Computed values

With PBEsol, we obtain for BiKSSe (#160) a lowest zone-center optical phonon frequency (negative if imaginary) of 70.72 cm-1.
With MACE-MPA-0 (machine-learned potential), we obtain for ordered Mg₀.₂₅Cd₀.₅Zn₀.₂₅Te (#8) an average volume per atom of 34.5 Å3/atom.
With vdW-DF-cx, we obtain for Ag₄Cu₃ (#12) a computed band gap of 0.00 eV.
Calculations on the (100) facet of FeO₄Se (#31) (film thickness 11.9 Å) with PBEsol (remark: not the ground state) yield a computed band gap of 0.00 eV.
Calculations on the (010) facet of Hf₃Ni₂Si₄ (#12) (film thickness 7.8 Å) with PBEsol yield a surface energy γ of 2.13 J m-2.
Calculations on Ba2CaRuFe2O9 (P-3m1) with OFR2 (remark: doubtful: it includes the strain energy of another functional's geometry) yield a mixing energy relative to Ba₃RuFe₂O₉ and Ca₃RuFe₂O₉ in the P3̄m1 structure of 9.397 meV atom⁻¹.
Calculations on Te substituting for S in BeCd3S4 (P-43m) (1 in 16) with HSE06 (remark: doubtful: it includes the strain energy of another functional's geometry) yield a substitution energy E_sub of 0.85 eV.
Calculations on a substitutional Zn impurity at the Bi site (site 2 of 2) in triclinic BiO₄Ta (1 out of 4) with r²SCAN yield a net spin magnetization integrated over the cell of 0.963 μ_B and a highest spin moment of any atom of 0.118 μ_B.
Calculations on the (11-20) surface of LuLaO2 (R-3m) (10.1 Å film) with HSE06 yield a density of states N(E) averaged over approximately E_F ± 0.2 eV of 0.325 states/eV per atom.
Calculations on CoPd₂ (#139) with PBEsol yield an average volume per atom of 13.3 Å3/atom.
Calculations on the (11-20) surface of ScAuSi (P-6m2) (4.2 Å film) with v2-sregTM yield a density of states N(E) averaged over approximately E_F ± 0.2 eV of 0.801 states/eV per atom.
Calculations on a 2D form of HI₂La with HSE06 yield a computed largest energy gap near the Fermi level of 4.236 eV and a computed energy of the lowest unoccupied state relative to the highest occupied state of 4.236 eV.
With MACE-MPA-0 (machine-learned potential), we obtain for a substitutional Al impurity at the Zn site (4-fold site) in LaN₃Zn₃ (#194) (1 out of 18) a substitution energy E_sub of -1.68 eV.
Calculations on a neutral Bi antisite on the La site in BaBiLaNiO₆ (#8) (40-atom simulation cell) with PBEsol+DMFT yield a largest long-lived d-shell local moment in the paramagnetic state of 0.227 μ_B and a largest unscreened (instantaneous) d-shell local moment of 1.275 μ_B.
With BEEF-vdW, we obtain for the (11-20) surface of CaIrGaAl (R3m) (12.8 Å film) a vacuum work function of 4.21 eV.
Calculations on the (112̄0) facet of PdSr₂Zn (#160) (film thickness 4.4 Å) with HSE06 yield a density of states N(E) averaged over approximately E_F ± 0.2 eV of 0.346 states/eV per atom.